Computed values

Within r2SCAN ΔSCF on r2SCAN+rVV10 geometries, a surface Zn atom (bonded to 3 O, and to F of the adsorbate; level with the adsorbate-free surface's top heavy atom) beside the adsorbed product of the step WF6 → WF5* + F* on pristine wurtzite ZnO(10-10) (θ = 0.75 nm⁻²) (remark: its lab check passed, but had no case like this; its calibration, in a metal, may not carry over; the product may have lower forms) is found to have a core-level Zn 2p3/2 binding energy (from the vacuum level of the adsorbate-free surface, calibrated to one measured line) of 1026.36 eV.